According to r2SCAN meta-GGA, Pd₃NiZn₂ [No. 123] has a volume of 13.6 Å³/atom. According to vdW-DF-C09, Ag7In [Fm-3m] has a volume of 17.4 Å³/atom. At the EAM (force field) level, Co3CuNi4 [Cm] shows a volume of 11.1 Å³/atom. According to MACE-MPA-0 (machine-learned potential), CrSn₂O₆ [No. 136] has a volume of 11.7 Å³/atom.